ScBeSi (space group P6₃/mmc) by PBE => volume 15.0 Å³ per atom